DFT results

Ni8Cu(110) surface [No. 139], film thickness 20.8 Å
functional: MEAM (force field)
surface energy σ: 1.92 J/m²

CaAg6Ga4 [No. 187], point defect Zn_Ga (10-fold site), 12.5% Zn doping
functional: r²SCAN
cell parameter a: 7.365 Å
c-axis length: 4.352 Å
average of the 10 shortest interatomic distances from the doping site: 2.862 Å
volume change per atom: -0.370 %

KAsS3 [No. 4], point defect Va_K^0, supercell of 30 atoms
functional: HSE
calculated largest spacing between adjacent energy levels near the Fermi level: 2.600 eV
calculated E_LUMO − E_HOMO: 0.000 eV

Cd4ZnO5(11-20) surface [No. 160], film thickness 7.0 Å
functional: HISS
VBM depth below vacuum: 7.04 eV